Calculations on Li1 Na1 O8 Ti4 (space group F-43m) with AM05 yield a DOS near E_F (about ±0.4 eV) of 0.332 states/eV per atom, a maximum zone-centre vibrational frequency of the computational cell of 676.4 1/cm and a formation energy referenced to the I41/amd phases of LiTi2O4 and NaTi2O4 of 6.609 meV per atom.
With optB88-vdW, we obtain for Nb1 S8 Ta1 W2 (space group P1) (remark: doubtful) a DOS near E_F (about ±0.4 eV) of 0.412 states/eV per atom.
With PBE, we obtain for a neutral Pd vacancy in Ge1 Pd1 Pt1 Si1 (space group Pmc2_1) (32-atom cell) a DOS near E_F (about ±0.4 eV) of 0.286 states/eV per atom.
Calculations on B incorporated on the C sublattice (site 1 of 2) in C4 Ge1 Si5 (space group Imm2) (25% B) with PBEsol yield a DOS near E_F (about ±0.4 eV) of 0.088 states/eV per atom.
Calculations on C1 Mo1 N1 Nb1 (space group P3m1) with PBEsol yield a DOS near E_F (about ±0.4 eV) of 0.356 states/eV per atom.
Calculations on a neutral Mo vacancy in Mo1 Ru1 V2 (space group Fm-3m) (32-atom cell) with r²SCAN yield a DOS near E_F (about ±0.4 eV) of 0.571 states/eV per atom.
Calculations on iron (space group Cmcm) (under +1.5% of biaxial strain in the (10-10) plane) with PBE (remark: doubtful) yield a DOS near E_F (about ±0.4 eV) of 1.432 states/eV per atom.
Calculations on As substituting for Ge (site 1 of 2) in Ge2Sn3 (space group C2/m) (1 in 12) with r²SCAN yield a DOS near E_F (about ±0.4 eV) of 0.181 states/eV per atom.
Calculations on a neutral Al-on-N antisite in Ti2AlN (space group P63/mmc) (32-atom cell) with PBEsol yield a DOS near E_F (about ±0.4 eV) of 0.446 states/eV per atom.
With PBEsol, we obtain for a neutral monovacancy in bcc tungsten (32-atom cell) a DOS near E_F (about ±0.4 eV) of 0.472 states/eV per atom.
With PBEsol, we obtain for C incorporated on the N sublattice (site 2 of 4) in Hf3 N8 Nb5 (space group Pmm2) (1 in 16) a DOS near E_F (about ±0.4 eV) of 0.325 states/eV per atom.
With optB88-vdW, we obtain for R8 germanium (under +2.4% of biaxial strain in the (0001) plane) a DOS near E_F (about ±0.4 eV) of 0.208 states/eV per atom.
Calculations on RhIrO4 (space group Cmmm) with PBEsol yield a DOS near E_F (about ±0.4 eV) of 0.481 states/eV per atom.
With r²SCAN, we obtain for Ge1 Si1 W1 (space group P4/nmm) a DOS near E_F (about ±0.4 eV) of 0.157 states/eV per atom.
With revPBE, we obtain for trinickel tetrasulfide (space group I4_1/amd) a DOS near E_F (about ±0.4 eV) of 0.577 states/eV per atom.
Calculations on Hf1 Se3 Te1 Zr1 (space group P3m1) with r2SCAN+D3(BJ) yield a DOS near E_F (about ±0.4 eV) of 0.155 states/eV per atom.
With r²SCAN, we obtain for Re2AlB2 (space group Cmmm) a DOS near E_F (about ±0.4 eV) of 0.281 states/eV per atom.
Calculations on Ta3Nb2Si3C2 (space group Imm2) with optB88-vdW yield a DOS near E_F (about ±0.4 eV) of 0.637 states/eV per atom.
Calculations on Hf incorporated on the Ta sublattice in D022 tantalum trialuminide (1 in 9) with PBEsol yield a DOS near E_F (about ±0.4 eV) of 0.210 states/eV per atom.
With PBE+D4, we obtain for a neutral B interstitial defect in Al4 Ga1 (space group P-1) (35-atom cell) a DOS near E_F (about ±0.4 eV) of 0.381 states/eV per atom.
Calculations on Zr incorporated on the Ti sublattice in Al4 Ta1 Ti1 (space group Amm2) (25% Zr) with r²SCAN yield a DOS near E_F (about ±0.4 eV) of 0.384 states/eV per atom.
With PBE, we obtain for neutral As on the Al site (4-fold site) in Al3 As1 N2 (space group Imm2) (30-atom cell) a DOS near E_F (about ±0.4 eV) of 0.111 states/eV per atom.
With LAK, we obtain for ZrSi2-type hafnium disilicide a DOS near E_F (about ±0.4 eV) of 0.237 states/eV per atom.
Calculations on NbWSe4 (space group P-6m2) with LDA yield a DOS near E_F (about ±0.4 eV) of 0.403 states/eV per atom.